Within MACE-MPA-0 (machine-learned potential), K3EuBi2S6 in C2/m, no. 12 is found to have a volume per atom of 28 Å3/atom.